Computed values

gas-phase dissociative ionization e⁻ + Sb(NMe2)3 → Sb(NMe2)2 + NMe2⁺ (rearranged) + 2 e⁻ | B2GP-PLYP-D3(BJ)//ωB97X-D3(BJ) (remark: not checked against measurements) | thermochemical threshold Eth(0 K) 8.09 eV
substitutional silver on an tungsten site in a-Ni55W45, mean over sites | RPBE on r2SCAN geometries (remark: not checked against measurements; a learned potential made the glass; only 1 site gave a value) | substitution energy relative to bulk Ag and bulk W 1.45 eV
adsorbed In monomer on Si(100)-(2×1) with one H at each end of every surface dimer | transition-state theory on rev-vdW-DF2 with r2SCAN+rVV10's prefactor (remark: the same calculation in r2SCAN+rVV10 missed its lab check on barriers) | per-path rate constant for hopping in the lowest-barrier direction at 25 °C 9e+06 s⁻¹ | per-path rate constant for hopping in the lowest-barrier direction at 100 °C 8.6e+07 s⁻¹ | per-path rate constant for hopping in the lowest-barrier direction at 250 °C 1.1e+09 s⁻¹ | per-path rate constant for hopping in the lowest-barrier direction at 400 °C 4.7e+09 s⁻¹
zero-bias junction of FE HfO2(001) (Pca2_1) with N-terminated TaN(111) on both sides, 8 cation planes thick, rock-salt TaN strained to fit the film, abrupt single-domain model, polarization counted from cubic fluorite | TASK on r2SCAN+rVV10 geometries (remark: the same calculation in r2SCAN+rVV10 missed its lab check; an electrode reconstructed; includes any change in the interface's bonding) | change in electron Schottky barrier height on polarization reversal (P away from minus toward the electrode) -2.22 eV
near-interface trivalent silicon (two N back bonds, one O back bond), Si4O5N2 on Si(001), 1.9 Å into the amorphous Si4O5N2 from interface 1, total charge 0, reaction: Si-F + H2O → Si-OH + HF | r2SCAN+rVV10 (remark: one path at one site in one model; not checked against measurements) | energy of the reaction's starting structure, taking the isolated uncharged passivated site plus H2O in vacuum as zero -0.61 eV | E(TS) w.r.t. isolated passivated site (q = 0) + gas-phase H2O 1.34 eV | final-state energy relative to the isolated neutral passivated site and gas-phase H2O -0.32 eV
amorphous SiO2 with a surface OH density of 4.1 nm⁻², band of the O-H stretch of hydrogen-bonded OH bonded to Si (the lower in wavenumber of 2 such; one mode per cell) at the reacting site before the step O-H* + Si(nPr)(OMe)3 → O-Si(OMe)3* + C3H8, 1.5 nm² cell | PBEsol (remark: not checked against measurements; one small patch, and a learned potential made the glass; rough, from few k-points) | total in-plane IR intensity per cell (both components added) 2600 km/mol
MoP (space group P-6m2), vacancy-assisted gallium migration, on Mo's site, paired with a vacancy of Mo | optB86b-vdW on r2SCAN geometries (remark: not checked against measurements; a structure wasn't relaxed in its final electronic state; activation energies built on it missed their lab check) | migration barrier within the (001) plane 3.64 eV | upper bound on the migration barrier for three-dimensional diffusion 4.95 eV | peak energy of the highest impurity–vacancy exchange step, measured from the most strongly bound impurity–vacancy pair 3.64 eV
(0001) face of beta-Si3N4 bearing 6.0 fluorine atoms and 6.0 NH groups per square nanometer, etch step (*N)2SiF2 + CHF3(g) → (*N)SiF3 + *N(CHF2) (CHF3 breaking the Si-N back bond; once the site has reacted with 1 HF; the site also has a dative bond to *NH2), 1.50 nm² cell | r2SCAN+rVV10 | barrier ZPE correction (referenced to the adsorbed initial state) -0.05 eV | ΔZPE (separated reactants → TS) -0.02 eV | change in zero-point energy upon adsorption, before reaction 0.03 eV | vibrational zero-point correction to the product energy with respect to the infinitely separated reactants 0.05 eV
reaction Ru(CH2CHCHCH2)(PhEt)* → Ru(CH2CHCHCH2)* + PhEt* on Ru(10-15) precovered with 5.9 CO per nm², 1.69 nm² cell, PhEt: ethylbenzene | harmonic transition-state theory on r2SCAN+rVV10//rev-vdW-DF2 (remark: the same calculation in rev-vdW-DF2 missed its lab check on clean surfaces' barriers; an adsorbed state may be short-lived; the saddle is mainly another motion than the bond's breaking; may be too fast, as any rise to the separated fragments isn't counted) | log10(kf/s⁻¹) at 200 °C 11.4 | log10(kf/s⁻¹) at 300 °C 11.5 | log10(kf/s⁻¹) at 400 °C 11.5
baddeleyite (O2Zr), C_O-F_O pair, charge 0, spin 1/2, on the O site with 4 Zr at a mean 2.21 Å and the O site with 3 Zr at a mean 2.09 Å, about C1 symmetry, nucleus: Zr with 5 O at 2.09 to 2.17 Å, 1 F at 2.22 Å and 1 C at 2.24 Å, 2.24 Å from the atom with the most spin | r2SCAN on HSE06 geometries (remark: this charge is never the stable one; the isotropic part is numerically unsure by about 3 MHz; the isotropic part lacks core polarization; in a test radical the isotropic part was over 25% off the all-electron value) | isotropic component of the ⁹¹Zr hyperfine tensor -49.1 MHz
gaseous Cr(C2H4)(CO)4, name: tetracarbonyl(ethylene)chromium | ωB97X-D3(BJ) | ZPVE 2.419 eV
ordered Mg0.5Zn0.5O (space group Pmc21), Pb_Mg center, an ordered alloy, with the pure elements as reservoirs | r2SCAN with HSE06 band edges (remark: not checked against measurements) | formation energy for EF in the middle of the band gap 4.50 eV | favoured charge state with the Fermi energy at the middle of the band gap 1 e